{"formula": "B2NAs", "sg": "P-4m2, tetragonal", "case": "under uniaxial strain of +3% in the [110] direction", "xc": "r2SCAN meta-GGA", "E(ε) − E(0) [meV atom⁻¹]": 9.516, "axial stress under uniaxial loading (tensile positive) [GPa]": 10.87}
{"formula": "2H-SnS2", "sg": "P-3m1", "case": "-0.5% biaxial strain in the (0001) plane", "xc": "PET-MAD-S 1.6+D3(BJ) (machine-learned potential)", "E(ε) − E(0) [meV atom⁻¹]": 0.599, "direction-averaged in-plane stress σip (positive for tension) [GPa]": -0.849}
{"formula": "ScGaN2", "sg": "P3m1", "case": "+1.5% biaxial strain in the (0001) plane", "xc": "DFT (PBE)", "E(ε) − E(0) [meV atom⁻¹]": 4.058, "direction-averaged in-plane stress σip (positive for tension) [GPa]": 3.264}
{"formula": "tetragonal perovskite PTO", "case": "ε_biax = -2.4% in the (001) plane, all other strains zero", "xc": "PBE+U", "E(ε) − E(0) [meV atom⁻¹]": 17.50, "direction-averaged in-plane stress σip (positive for tension) [GPa]": -9.822}
{"formula": "wurtzite lithium iodide", "case": "shear strain of +3% between the [11-20] and [0001] directions", "xc": "BLYP", "E(ε) − E(0) [meV atom⁻¹]": 0.518, "shear stress [GPa]": 0.161}
{"formula": "D022 TiAl3", "sg": "I4/mmm", "case": "+0.8% uniaxial strain along [001]", "xc": "PET-MAD-S 1.6 (machine-learned potential)", "E(ε) − E(0) [meV atom⁻¹]": 0.572, "axial stress under uniaxial loading (tensile positive) [GPa]": 1.477}
{"formula": "SrGaGeH", "sg": "P3m1, trigonal", "case": "under biaxial strain of +1% in the (0001) plane", "xc": "DFT-LDA", "E(ε) − E(0) [meV atom⁻¹]": 1.865, "direction-averaged in-plane stress σip (positive for tension) [GPa]": 1.605}
{"formula": "zinc blende cadmium selenide", "case": "under biaxial strain of -0.5% in the (001) plane", "xc": "PET-OMAD-S (machine-learned potential)", "E(ε) − E(0) [meV atom⁻¹]": 0.183, "direction-averaged in-plane stress σip (positive for tension) [GPa]": -0.207}
{"formula": "Ag", "sg": "Fm-3m", "case": "-1.5% biaxial strain in the (001) plane", "xc": "r2SCAN meta-GGA", "remark": "doubtful: the k-mesh, or the interpolation on it, may be too coarse", "E(ε) − E(0) [meV atom⁻¹]": 0.391, "direction-averaged in-plane stress σip (positive for tension) [GPa]": -1.038}
{"formula": "NaMgAs", "sg": "P4/nmm, tetragonal", "case": "under biaxial strain of +1% in the (001) plane", "xc": "PET-OMat-S (machine-learned potential)", "E(ε) − E(0) [meV atom⁻¹]": 0.946, "direction-averaged in-plane stress σip (positive for tension) [GPa]": 0.635}
{"formula": "β-lithium antimonide", "case": "under uniaxial strain of +1% in the [111] direction", "xc": "vdW-DF-cx", "E(ε) − E(0) [meV atom⁻¹]": 1.155, "axial stress under uniaxial loading (tensile positive) [GPa]": 0.879}
{"formula": "tetragonal barium peroxide", "case": "under biaxial strain of +2.4% in the (001) plane", "xc": "DFT (PBE)", "E(ε) − E(0) [meV atom⁻¹]": 8.509, "direction-averaged in-plane stress σip (positive for tension) [GPa]": 3.238}
{"formula": "SiC", "sg": "P3m1", "case": "-1.5% biaxial strain in the (0001) plane", "xc": "DFT (PBE)", "E(ε) − E(0) [meV atom⁻¹]": 8.723, "direction-averaged in-plane stress σip (positive for tension) [GPa]": -8.599}
{"formula": "zinc-blende AlAs", "sg": "F-43m", "case": "-0.75% biaxial strain in the (001) plane", "xc": "r2SCAN meta-GGA", "E(ε) − E(0) [meV atom⁻¹]": 1.002, "direction-averaged in-plane stress σip (positive for tension) [GPa]": -0.926}
{"formula": "brucite (MgH2O2)", "case": "shear strain of +1.2% between the [11-20] and [1-100] directions", "xc": "PET-MAD-S 1.6+D3(BJ) (machine-learned potential)", "E(ε) − E(0) [meV atom⁻¹]": 0.205, "shear stress [GPa]": 0.742}
{"formula": "Al3NP2", "sg": "P3m1, trigonal", "case": "ε_biax = +1.6% in the (11-20) plane, all other strains zero", "xc": "r2SCAN meta-GGA", "E(ε) − E(0) [meV atom⁻¹]": 6.897, "direction-averaged in-plane stress σip (positive for tension) [GPa]": 3.966}
{"formula": "cristobalite-type boron arsenate", "case": "ε_biax = +1.5% in the (001) plane, all other strains zero", "xc": "DFT (PBEsol)", "E(ε) − E(0) [meV atom⁻¹]": 1.357, "direction-averaged in-plane stress σip (positive for tension) [GPa]": 1.473}
{"formula": "CuAu-I Ga0.5Al0.5As", "case": "under uniaxial strain of -3.6% in the [001] direction", "xc": "SevenNet-l3i5 (machine-learned potential)", "E(ε) − E(0) [meV atom⁻¹]": 4.851, "axial stress under uniaxial loading (tensile positive) [GPa]": -1.726}
{"formula": "SnGeSSe", "sg": "R3m", "case": "+3% biaxial strain in the (0001) plane", "xc": "RPBE", "E(ε) − E(0) [meV atom⁻¹]": 10.66, "direction-averaged in-plane stress σip (positive for tension) [GPa]": 2.056}
{"formula": "AlB2-type tantalum diboride", "case": "under biaxial strain of -1% in the (11-20) plane", "xc": "PET-MAD-S 1.6 (machine-learned potential)", "E(ε) − E(0) [meV atom⁻¹]": 3.309, "direction-averaged in-plane stress σip (positive for tension) [GPa]": -5.731}
{"formula": "wurtzite GaN", "sg": "P63mc", "case": "-2% uniaxial strain along [0001]", "xc": "AM05", "E(ε) − E(0) [meV atom⁻¹]": 4.737, "axial stress under uniaxial loading (tensile positive) [GPa]": -6.617}
{"formula": "Cs2PbCl6", "sg": "Fm-3m", "case": "+1.2% biaxial strain in the (001) plane", "xc": "PET-MAD-S 1.6+D3(BJ) (machine-learned potential)", "E(ε) − E(0) [meV atom⁻¹]": 0.346, "direction-averaged in-plane stress σip (positive for tension) [GPa]": 0.175}
{"formula": "cubic mercury(II) fluoride", "case": "-2.4% uniaxial deformation along [111], cell otherwise fixed", "xc": "PBE+D3(BJ)", "E(ε) − E(0) [meV atom⁻¹]": 3.322, "axial stress under uniaxial loading (tensile positive) [GPa]": -3.280}
{"formula": "zinc blende beryllium telluride", "case": "under biaxial strain of +0.8% in the (001) plane", "xc": "PBEsol+D3", "E(ε) − E(0) [meV atom⁻¹]": 0.842, "direction-averaged in-plane stress σip (positive for tension) [GPa]": 0.815}